Computed values

Cu<sub>3</sub>Ga<sub>3</sub>Se<sub>2</sub>Te<sub>4</sub> (space group Cc), neutral vacant Te site (site 4 of 4), 24 atoms/cell | HSE06 | computed widest gap in the density of states around E<sub>F</sub> 0.854 eV | computed HOMO-LUMO gap 0.854 eV
Cu<sub>2</sub>Al (space group Cmcm) | WC | average DOS within approximately ±0.2 eV of the Fermi level 0.273 states/eV per atom
AgAu<sub>3</sub>Al<sub>2</sub> (space group Amm2) | WC (remark: doubtful: it includes the strain energy of another functional's geometry) | energy relative to the composition-weighted average of Au<sub>2</sub>Al and Ag<sub>2</sub>Al in their I4/mmm forms -16.99 meV atom⁻¹
NpO<sub>2</sub>F<sub>2</sub> (space group R-3m) | HISS (remark: doubtful) | harmonic average of the effective mass of holes over crystal directions 5.986 m_e
ordered In<sub>0.5</sub>Al<sub>0.5</sub>N (space group Pm), C substituting for N (site 3 of 8), 1 in every 16 substituted | MGGAC | cell spin magnetic moment 0.999 Bohr magnetons | largest local magnetic moment (spin contribution) 0.310 Bohr magnetons
HfTaNi<sub>6</sub> (space group P-6m2), Pd substituting for Ni (site 1 of 2), 1 in every 18 substituted | r²SCAN | substitution energy E<sub>sub</sub> -0.05 eV
Cu2CrS4, neutral Cu vacancy in a sheet, 28-atom cell | N12-SX (remark: doubtful) | ionisation energy 5.93 eV
MgHgO2 (space group R-3m), In substituting for Mg, 1 in 13 | optPBE-vdW | computed widest gap in the density of states around E<sub>F</sub> 1.915 eV | computed HOMO-LUMO gap 0.000 eV
In<sub>3</sub>Al<sub>2</sub>N<sub>2</sub>P<sub>3</sub>(010) (space group Imm2), 3.8-Å-thick slab | HSE06 | computed energy band gap 1.25 eV
NbMoS<sub>4</sub> (space group Cm), 2D sheet, 1 ML | r2SCAN+D3(BJ) | cleaving energy 0.49 J/m2
Pt4PdZn5 (space group P4/mmm), (101) surface, 11.2 Å film | r²SCAN | E<sub>surf</sub> 1.82 J/m2
In2TiF6 (space group C2/m), (010) surface, 11.3 Å film | HSEsol | computed energy band gap 2.28 eV
MgCdSSe(100) (space group Pmn2<sub>1</sub>), 10.4-Å-thick slab | r2SCAN+D3(BJ) | E<sub>surf</sub> 0.58 J/m2
MgZr<sub>3</sub>O (space group Pm-3m), N substituting for O, 1 in every 8 substituted | r²SCAN | unit-cell edge length a 4.505 angstrom | ⟨d<sub>NN</sub>⟩ (dopant site, 6-fold coordination) 2.238 angstrom | per-atom volume change ΔV/V<sub>0</sub> -0.010 %
Zr4Au3In (space group P4/mmm), neutral Zr-on-In antisite, 32-atom cell | r2SCAN+SOC | average DOS within approximately ±0.4 eV of the Fermi level 0.952 states/eV per atom
WMoRuIr (space group Pmmm) | r2SCAN+SOC | average DOS within approximately ±0.4 eV of the Fermi level 0.748 states/eV per atom
Ir<sub>2</sub>Rh<sub>9</sub>Co (space group P4/mmm), neutral vacant Ir site, 48-atom host supercell, chemical potentials taken from the elemental phases | PBEsol (remark: not the ground state) | defect formation enthalpy ΔH<sub>f</sub> 1.78 eV
Ba<sub>3</sub>Ga<sub>2</sub>Ge<sub>2</sub> (space group Immm) | HSE06 | average DOS within approximately ±0.4 eV of the Fermi level 0.295 states/eV per atom
Ca<sub>2</sub>Mg<sub>4</sub>Zn(0001) (space group R-3m), 14.8-Å-thick slab | PBEsol | work function Φ 3.78 eV
perovskite KVF<sub>3</sub> (space group Pm-3m), Ba substituting for K, 1 in every 8 substituted | PBEsol (remark: not the ground state) | cell spin magnetic moment 25 Bohr magnetons | largest local magnetic moment (spin contribution) 2.417 Bohr magnetons
V2Pd (space group P4/nmm) | HSE06 (remark: doubtful: it includes the strain energy of another functional's geometry) | E<sub>f</sub> -0.26 eV per atom
triclinic La<sub>2</sub>W<sub>2</sub>O<sub>9</sub>, Y substituting for W (6-fold site), 1 in every 4 substituted | PBEsol | computed HOMO-LUMO gap 0.457 eV
Zr<sub>2</sub>NbSi<sub>2</sub> (space group P4/mbm), neutral Nb antisite on the Zr site, 30 atoms/cell | HSE06 | average DOS within approximately ±0.4 eV of the Fermi level 0.344 states/eV per atom
Y<sub>3</sub>FeAl<sub>3</sub>Si<sub>2</sub> (space group P-62m), Ni substituting for Si, 1 in every 6 substituted | r²SCAN | average DOS within approximately ±0.4 eV of the Fermi level 0.558 states/eV per atom